DFT results

HSEsol gives a (100)-oriented AlTiN surface (I$\bar{4}$m2) (8.3 Å thin film) a theoretical band gap of 0.0 eV.
HSE predicts that Al$_{2}$Ga$_{2}$Mn$_{3}$ (C2/m) has a theoretical band gap of 0.0 eV.
HSEsol predicts that a (110)-oriented GaPtV surface (I4mm) (9.8 Å thin film) has a theoretical band gap of 0.0 eV.
HSE12s gives a (10$\bar{1}$0)-oriented Cd$_{3}$S$_{2}$Se surface (P6$_{3}$mc) (7.3 Å thin film) a theoretical band gap of 2.4 eV.
GGA-PBEsol predicts that Cr$_{3}$Hf$_{3}$AsP$_{2}$ (P$\bar{6}$2m) has a theoretical band gap of 0.0 eV.
HSE predicts that a (010)-oriented AlGa$_{2}$P$_{2}$Sb surface (Cm) (6.0 Å thin film) has a theoretical band gap of 0.9 eV.
r²SCAN predicts that a (110)-oriented MnNaSi$_{2}$O$_{6}$ pyroxene surface (12.6 Å thin film) has a theoretical band gap of 0.5 eV.
r²SCAN gives a (11$\bar{2}$0) surface slab of Zn$_{2}$MgP$_{2}$ (about 8 Å thick, orientation given in the ordered crystal's axes, with copper in place of the outermost zinc) a theoretical band gap of 0.0 eV.
TASK gives the (101) surface of Co2ZnAl3 (P4/mmm) (5.5 Å film) a theoretical band gap of 0.0 eV.
GGA-PBEsol predicts that the (100) surface of MgTi2Ga2 (P4/mbm) (3.5 Å film) has a theoretical band gap of 0.0 eV.
v2-sregTM gives a (110)-oriented RhMg$_{2}$ surface (I4/mmm) (4.5 Å thin film) a theoretical band gap of 0.0 eV.
r2SCAN-L gives a two-dimensional (2D) nanosheet of ZrGeSeTe$_{3}$ (Cmc2$_{1}$) (2 layers thick) a theoretical band gap of 0.9 eV.